Calculated properties

[RPBE//rev-vdW-DF2] MoOF3* → MoOF2* + F* on Mo(110) precovered with 10.7 O/nm², 1.12 nm² of surface per periodic cell (remark: this method puts whole depositions too far uphill; the layer rearranges into a higher form than its reference, and a lower one may exist; an adsorbed state may be short-lived; the layer has a lower arrangement that the search missed): reaction energy (each species adsorbed separately) = -0.29 eV
[optB88-vdW//r2SCAN+rVV10] bare Ru(0001), reaction HfCp(NMe2)3 → Hf(C5H5)(NMe2)2* + NMe2* (HfCp(NMe2)3 = (cyclopentadienyl)tris(dimethylamido)hafnium) at a full inhibitor layer of thiophene (bound by thiophene → C4H4S*; 2.5 per nm²), less one molecule per cell,, 1.57 nm² cell (remark: not checked against measurements): reaction energy (from the separated reactants to the adsorbed products) = -0.12 eV
[ωB97M-V//r2SCAN+rVV10] OH-terminated amorphous SiO2 (4.1 OH nm⁻²), reaction O-H* + Zr(NMe2)4 → O-Zr(NMe2)3* + HNMe2 (Zr(NMe2)4 = tetrakis(dimethylamido)zirconium) at a full inhibitor layer of acetic acid (bound by AcOH + OH* → C2H3O2* + H2O; 3.4 per nm²), cell footprint 1.45 nm² (remark: not checked against measurements; one patch of a glass that a learned potential made; the slab has a lower form): reaction energy (from the separated reactants to the adsorbed products) = -1.58 eV, reaction energy (from the separated reactants to the separated products) = -1.28 eV